Computed values

optB86b-vdW predicts that Sn substituting for Ti in 1T-TiS2 [P-3m1] (1 in 9) (remark: doubtful: it includes the strain energy of another functional's geometry) has a ΔE_sub of 3.6 eV.
DFT (LDA) gives a sheet of GeS [P63mc] (1 layer) a cleavage energy of 0.4 J/m^2.
DFT (r2SCAN) gives Ag2In2GeO6 [C2/m] a K_0 of 91 GPa.
DFT (PBEsol) gives the Ca2Hf3O8 (100) surface [#12] (10.5 Å thick film) an IP of 4.4 eV.
OFR2 gives ordered Y4BiTe0.5S2.5 [#71] (remark: doubtful: it includes the strain energy of another functional's geometry) an energy of mixing ΔE_mix (reference states: Y4BiTe3 and Y4BiS3, both in space group Cmmm) of 71.63 meV/atom.
PET-OMat-S (machine-learned potential) gives the neutral point defect V_Ag (site 1 of 2) in MgAg6Bi [#187] (24-atom cell, μ_i = μ_i(pure element)) a defect formation energy of 0.4 eV.
v2-sregTM predicts that Ca2Pd6Sb [#12] has a density of electronic states g(E) within roughly 0.2 eV on either side of the Fermi level of 0.477 states/eV per atom.
BEEF-vdW gives the SrCu2In5 (001) surface [#12] (12.1 Å thick film) (remark: doubtful: it includes the strain energy of another functional's geometry) a surface formation energy of 0.5 J/m^2.
DFT (r2SCAN) predicts that the PtAgCu2 (110) surface [#123] (7.9 Å thick film) has a calculated energy band gap of 0.0 eV.
DFT (r2SCAN) predicts that Ba6TiO8 [#225] (remark: doubtful: two programs disagree under PBEsol) has a ΔE_f of -2.9 eV per atom.
rev-vdW-DF2 gives the point defect Fe_Pt (13-fold site) in Mg5Pt6Al [#71] (1-in-12 replacement) (remark: doubtful: it includes the strain energy of another functional's geometry) a ΔE_sub of 2.3 eV.
hybrid DFT (HSE06) predicts that RbSbF3Br [#2] has a calculated largest gap near E_F of 4.811 eV and a calculated HOMO-LUMO gap of 4.811 eV.
DFT (r2SCAN) predicts that a neutral La-on-Ca antisite in CaLaPTe [R3m] (28-atom cell, from the pure elements) (remark: doubtful) has a defect formation energy of -0.4 eV.
BEEF-vdW gives Cr substituting for Al in NbRu2Al [Fm-3m] (1 in 8) a density of electronic states g(E) within roughly 0.4 eV on either side of the Fermi level of 0.248 states/eV per atom, a degree of spin polarisation around E_F of 41.81 %, a M_tot per cell of 2.547 μ_B and a highest spin moment of any atom of 2.436 μ_B.
DFT (PBEsol) predicts that TiIn3 [#139] has a ΔE_f of -0.1 eV per atom.
DFT (LDA) predicts that the Cs2MgCl4 (100) surface [#139] (5.1 Å thick film) has a surface formation energy of 0.3 J/m^2.
DFT (PBEsol) predicts that the neutral point defect V_Ta in TiTaCo2Al4 [#25] (supercell size: 32 atoms) has a density of electronic states g(E) within roughly 0.4 eV on either side of the Fermi level of 0.564 states/eV per atom.
r²SCAN+rVV10+SOC predicts that the point defect Ag_Sr in SrSc2Te4 [#11] (1-in-4 replacement) (remark: doubtful: it includes the strain energy of another functional's geometry) has a ΔE_sub of 4.5 eV.
PET-MAD-S 1.6 (machine-learned potential) predicts that the Mg4YAg (001) surface [#51] (7.6 Å thick film) has a surface formation energy of 1.0 J/m^2.
DFT (r2SCAN) predicts that the point defect Ag_Zn (next to 4 Ca and 4 La) in CaLa2Zn3 [#123] (1-in-12 replacement) has a lattice parameter a of 3.739 Å, a c-axis length of 11.17 Å, a mean dopant–neighbour distance over the 8 closest atoms of 3.251 Å and a volumetric strain based on volume per atom of 0.260 %.
DFT (r2SCAN) gives La2Ni4GaSi3 [#115] a lattice parameter a of 4.102 Å and a c-axis length of 9.725 Å.
MS1 predicts that the neutral point defect V_Zr in ScAgZrSe4 [#74] (28-atom cell, μ_i = μ_i(pure element)) (remark: doubtful: it includes the strain energy of another functional's geometry) has a defect formation energy of 7.2 eV.
DFT (r2SCAN) predicts that the Mg2V3O8 (100) surface [#12] (4.9 Å thick film) has an EA of 2.6 eV.
HSEsol gives the CaMgAgGa (110) surface [#216] (7.3 Å thick film) a density of electronic states g(E) within roughly 0.2 eV on either side of the Fermi level of 0.433 states/eV per atom.